Calculated properties

fluorinated m-HfO2(-111) slab with F coverage of 18.3 nm⁻², one impact of a neutral 5 eV Cl atom, target at 0 K, bombarded at normal incidence, line of incidence 1.14 Å from F (1.0 Å above the surface) and 1.30 Å from Hf (0.5 Å deep), depth zero at the highest host atom, negative on the vacuum side by r²SCAN molecular dynamics (remark: the total energy wasn't well conserved; one trajectory, not a mean) => potential energy gained by the system at time 336.8 fs 2.26 eV, potential energy gained by the system at time 378.8 fs 1.72 eV
polar orthorhombic (Pca21) ZrO2, (111) film at +2% biaxial strain, single domain, axis 1 the long one and 3 along the polarization as counted from fluorite by LDA (remark: not checked against measurements) => e33 -1.61 C/m², e31 -1.77 C/m², e32 -1.83 C/m², e15 -0.29 C/m², e24 0.82 C/m²
diffusion of subsurface B toward the Ta(110) surface, B areal density 1.6 nm⁻², from the energetically preferred site 2.15–4.3 Å below the surface to that in the top 2.15 Å by r²SCAN+rVV10 + harmonic transition-state theory on rescaled rev-vdW-DF2 geometries and vibrations (remark: not checked against measurements) => base-10 logarithm of the rate constant in s⁻¹ at 200 °C -1.3, base-10 logarithm of the rate constant in s⁻¹ at 300 °C 1.2, base-10 logarithm of the rate constant in s⁻¹ at 400 °C 3.0
rutile TiO2, copper replacing titanium (Cu_{Ti}), charge +2, spin 5/2, about C1 symmetry, nucleus: Ti with 6 O at 1.82 to 2.13 Å, 3.19 Å from the atom with the most spin by HSE06 (remark: a lower, rearranged state exists) => Voronoi atomic spin population ρ -0.037 electrons, s-projected spin magnetization within the atom's PAW sphere -0.003 electrons, p-projected spin magnetization within the atom's PAW sphere -0.006 electrons, Nd↑ − Nd↓ in the atom's PAW sphere -0.034 electrons
gas-phase reaction IF5 → IF4 + F by ωB97M(2)//PBE0-D3(BJ) (remark: not checked against measurements) => BDE at 298 K 380.1 kJ mol⁻¹
a-SiO2 surface with OH coverage of 4.1 nm⁻², etch step (*O)2SiF2 + H2(g) → (*O)SiHF2 + *OH (H2 breaking the Si-O back bond; once the site has reacted with 1 HF), cleavage of the 1.61 Å bond of the Si initially coordinated by F at 1.57 and 1.58 Å and O at 1.60 and 1.61 Å, cell area 1.45 nm² by RPBE//r²SCAN+rVV10 (remark: not checked against measurements; one patch of a glass that a learned potential made; one site of one small amorphous model; the surface is metastable, as it has a lower form) => reactant adsorption energy (negative if bound) 0.01 eV, energy of the product state with respect to the non-interacting reactants 0.69 eV, reaction energy from separated reactants to product at the most favorable site found 0.61 eV
amorphous InGaZnO4, O atom (bonded to 1 In, 1 Ga and 1 Zn; 3.88 Å from the defect) at an O vacancy (charge 0; the missing O was bonded to 1 Ga and 3 Zn; nearest metals Ga at 1.5 Å, Zn at 1.5 Å, Zn at 2.6 Å, Zn at 2.7 Å and Ga at 3.6 Å) by r2SCAN (remark: such values missed their lab check; a learned potential made the glass) => C_Q (e²qQ/h) of ¹⁷O 5.26 MHz, quadrupole asymmetry parameter η 0.26
Ga dangling bond back-bonded to three N atoms near the interface of SiO2 on the polar faces of GaN, 0.7 Å into the GaN from interface 1, the Ga face, (0001), of GaN against SiO2, total charge 0, reaction: among the atoms of Ga• + HF, a step that breaks Ga-O, Ga-F, Ga-O and O-H and forms Ga-F and H-H by r²SCAN+rVV10 + transition-state theory with a kT/h prefactor (remark: one path at one site in one model; a more direct path may be much lower; may include a change elsewhere in the stack; more than one step, with one saddle converged; not checked against measurements) => log10 k_−1 (k_−1 in s⁻¹, reverse step, ZPE-corrected) at 125 °C 3.9, log10 k_−1 (k_−1 in s⁻¹, reverse step, ZPE-corrected) at 400 °C 7.8